* GeTiO3 [Pm-3m]: revPBE (remark: doubtful) direction-averaged hole mass mh (harmonic mean) 1.534 m₀
* PbZrBa2O6 [P4/mmm, #123], -0.5% biaxial strain in the (110) plane: DFT-PBE (remark: doubtful) direction-averaged hole mass mh (harmonic mean) 1.195 m₀
* yttrium oxytelluride [I4/mmm, #139], +1% biaxial strain in the (001) plane: DFT-PBEsol direction-averaged hole mass mh (harmonic mean) 0.417 m₀, E_strained − E_unstrained 2.299 meV per atom, average of the two in-plane principal stresses (tension taken as positive) 2.056 GPa
* TiGeSi2O8 [Immm], +2% biaxial strain in the (100) plane, other dimensions held: DFT-r2SCAN direction-averaged hole mass mh (harmonic mean) 1.608 m₀, average of the two in-plane principal stresses (tension taken as positive) 10.17 GPa
* B6N5As [R32, #155]: DFT (LDA) direction-averaged hole mass mh (harmonic mean) 0.429 m₀
* ordered Ba0.5Sr0.5H2 [P4/mmm, #123]: DFT (LDA) (remark: doubtful: the gap is so narrow that the bands may be inverted) direction-averaged hole mass mh (harmonic mean) 0.287 m₀
* caesium lead iodide [I4/mcm, #140]: rSCAN direction-averaged hole mass mh (harmonic mean) 0.206 m₀
* ordered W0.25Mo0.75S0.75Te1.25 [Cm, #8]: SCAN direction-averaged hole mass mh (harmonic mean) 2.340 m₀
* Na2H8AsPO10 [Pm], at 6 GPa: DFT-r2SCAN (remark: doubtful) direction-averaged hole mass mh (harmonic mean) 6.869 m₀
* Na3AuO [Pm-3m]: DFT-PBEsol direction-averaged hole mass mh (harmonic mean) 0.612 m₀, isotropic shear modulus μ (Hill approximation) 21.77 GPa, E_VRH 53.94 GPa, C11 68.77 GPa, C12 17.29 GPa
* GeSc2SeTe3 [Imm2, #44]: DFT-r2SCAN direction-averaged hole mass mh (harmonic mean) 0.417 m₀
* Bi3AlO6 [R3]: WC (remark: doubtful) direction-averaged hole mass mh (harmonic mean) 1.696 m₀
* ordered PbSe0.125Te0.875 [C2/m, #12], +0.8% uniaxial strain along [010]: DFT-PBE (remark: doubtful) direction-averaged hole mass mh (harmonic mean) 0.130 m₀
* Sn2CdO5 [Cmcm, #63]: DFT-PBE (remark: doubtful) direction-averaged hole mass mh (harmonic mean) 1.301 m₀
* tritantalum pentanitride [Imm2, #44], +3% biaxial strain in the (001) plane: DFT-r2SCAN direction-averaged hole mass mh (harmonic mean) 1.175 m₀, average of the two in-plane principal stresses (tension taken as positive) 14.61 GPa
* PbK2GeO4 [C2, #5]: LAK direction-averaged hole mass mh (harmonic mean) 4.499 m₀
* LiBiO2 [R-3m]: DFT-PBEsol direction-averaged hole mass mh (harmonic mean) 1.179 m₀
* Ti2HfBa3O9 [Pmm2, #25], +1.6% uniaxial strain along [010], other dimensions held: DFT-r2SCAN (remark: doubtful) direction-averaged hole mass mh (harmonic mean) 1.309 m₀
* trilithium bismuthide [Fm-3m, #225], at 2 GPa: DFT (LDA) direction-averaged hole mass mh (harmonic mean) 0.207 m₀
* 21R-SiC [R3m], +1.5% uniaxial strain along [1-100]: GFN1-xTB (tight binding) direction-averaged hole mass mh (harmonic mean) 0.856 m₀ [lab value: unstrained SiC (6H, P63mc): hole mass 1 m_e]
* Ti2Ba3O7 [Fmm2, #42], +2% biaxial strain in the (001) plane, other dimensions held: DFT-PBE (remark: doubtful) direction-averaged hole mass mh (harmonic mean) 1.450 m₀
* TiHfPbMgO6 [Amm2, #38], at 6 GPa: GLLB-SC direction-averaged hole mass mh (harmonic mean) 0.775 m₀
* zincblende Si0.5Ge0.5 [F-43m, #216]: MS2 direction-averaged hole mass mh (harmonic mean) 0.191 m₀
* Ge6STe5 [P1, #1], +0.5% biaxial strain in the (001) plane: DFT-PBEsol direction-averaged hole mass mh (harmonic mean) 0.166 m₀